Computed values

BaSrCa2P2O in I4mm, no. 107, -0.5% uniaxial strain along [001] by HISS => calculated energy band gap 1.76 eV
Ta5W in P-3m1, at 16 GPa by SevenNet-l3i5 (machine-learned potential) => softest optical mode frequency at q = 0 (negative if unstable) 91.49 cm⁻¹
CaAu2In2 in I4/mmm, no. 139 by AM05 (remark: doubtful: it includes the strain energy of another functional's geometry) => formation energy per atom -0.42 eV/atom
BaCaZn2Si2 in P-3m1, no. 164, on the lattice of BaCaZn2Ge2 by DFT (PBEsol) (remark: without LO-TO splitting) => highest-frequency Γ mode without LO–TO splitting 277 cm⁻¹
TiRh4Zn2Ge in P4/mmm, no. 123 by LDA+SOC => density of states N(E) averaged over approximately EF ± 0.2 eV 0.314 states/eV per atom
Ca5NbO6 in C2/m, no. 12, +2.4% uniaxial strain along [100] by HLE17 => density of states N(E) averaged over approximately EF ± 0.4 eV 0.553 states/eV per atom
LaSc5O9 in Cm, no. 8, -0.8% uniaxial strain along [010] by DFT (r2SCAN) => total energy per atom referenced to zero strain 0.538 meV/atom, uniaxial tensile stress (negative in compression) -1.804 GPa
ZrCuZn2 in F-43m, no. 216, on the lattice of ZrAuZn2 by DFT (PBEsol) => electronic MFP λe (T = 300 K) 4.645 nm